First-principles data

[r2SCAN meta-GGA] Na11Hg2Cd2 intermetallic [Cmm2]: ρ = 3.09 g/cc, formation energy with respect to competing phases = 14 meV per atom, cohesive energy = 1.09 eV/atom, total density of states (TDOS) at E_F = 0.44 per eV per atom
[r2SCAN meta-GGA] SrB2C2 [I4/mcm]: ΔE_f = -0.4 eV/atom
[r2SCAN with independent particles and G0W0's gap, where absorption reaches 1 per μm] wurtzite ZnO [P63mc], gap: G0W0, wavelength: 589, thickness: 500: E(α = 1 μm⁻¹) = 2.89 eV
[r2SCAN+rVV10 with independent particles and HSE06's gap] BaGe2S5 [Fd-3m]: spread in the absorption edge across light polarizations = 0.00 eV, α(589 nm) = 0.00 per μm
[r2SCAN+rVV10] Rb2Pb2O3 (rubidium lead oxide) [I213]: total magnetic moment per atom = 0.0 Bohr magnetons per atom
[Boltzmann equation in PET-MAD, on a structure that the potential relaxed and DFT didn't] PbZrSe3 (lead zirconium selenide) [Pnma], temperature: 300: relative coherence contribution to the lattice thermal conductivity at 300 K (BTE, machine-learned potential) = 40 %, τ_4ph⁻¹/τ_tot⁻¹ for heat-carrying phonons at T = 300 K (machine-learned potential, Boltzmann equation) = 16 %, phonon MFP at 50% of cumulative κ_L at 300 K from the Boltzmann transport equation with an MLIP = 1.9 nm
[r2SCAN meta-GGA] ScNiSi3 (scandium nickel silicide) [Cmmm]: current spin polarization P (majority minus minority) = 0.0 %, lowest intraband plasma frequency over all polarization directions = 2.58 eV, ω_p (maximum over directions) = 4.86 eV, ρλ = 19.4 10⁻¹⁶ Ω m², resistivity–mean free path product along the most favorable axis = 14.7 10⁻¹⁶ Ω m², resistivity × electron MFP, worst axis = 47.6 10⁻¹⁶ Ω m²
[r2SCAN meta-GGA] Ca2Al4TeSe7 [Pm]: ρ = 3.91 g/cc, cohesive energy = 4.08 eV/atom
[r2SCAN meta-GGA] Cs2AlH5 (cesium aluminum hydride) [I4mm]: atomic volume = 21 Å³ per atom
[DFT (PBEsol)] KLiCo2O4 [R-3m]: total magnetic moment per atom = 0.0 Bohr magnetons per atom
[r2SCAN meta-GGA] CrSbS3 (chromium antimony trisulfide) [Pnma] (remark: the magnetic order is undecided): total magnetic moment per atom = 0.6 Bohr magnetons per atom
[the Bethe-Salpeter equation (on r2SCAN's bands)] SrPF6Cl [Pnma]: total oscillator strength of the first bright excitonic transition = 0.27 per nm³, exciton singlet–triplet splitting = 88.0 meV, lowest bright exciton oscillator strength for optimally polarised light = 0.8 per nm³, Bethe-Salpeter binding energy E_b of the first singlet exciton = 1.165 eV, energy offset ΔE of the lowest optically bright exciton from the lowest singlet state = 0.000 meV, E(first non-dark singlet) − E(S_1) = 0.000 meV
[r2SCAN meta-GGA] rock-salt magnesium selenide: calculated direct gap E_g^dir = 3.43 eV; vs lab value: MgSe (zinc blende, F-43m): band gap 4.05 eV (300 K)
[PBEsol, harmonic] PdBeSi3 (palladium beryllium silicide) [P-4m2]: lowest non-acoustic phonon frequency at Γ using the PBEsol functional (negative values denote imaginary modes) = 59 1/cm, PBEsol wavenumber of the highest mode at q = 0 with no LO-TO correction = 456 1/cm, lowest cell-doubling zone-boundary phonon frequency from PBEsol (imaginary frequencies given as negative) = -121 1/cm, PBEsol frequency of the most unstable phonon mode (negative, or 0 if no mode is unstable) = -121 1/cm, upper edge of the PBEsol phonon spectrum = 495 1/cm
[r2SCAN meta-GGA] CsRuIrAs2 (cesium ruthenium iridium arsenide) [P42/mmc]: ρ = 7.86 g/cc, formation energy with respect to competing phases = -56 meV per atom, cohesive energy = 4.55 eV/atom, total density of states (TDOS) at E_F = 0.22 per eV per atom
[r2SCAN+rVV10] AgAuCl4 (silver tetrachloroaurate) [I4/mcm]: principal EFG component V_zz at Cl = 27.12 10²¹ V/m², Cl quadrupolar asymmetry parameter η_Q = 0.34, ³⁵Cl NQR frequency = 27.29 MHz, C_Q(³⁵Cl) = 53.57 MHz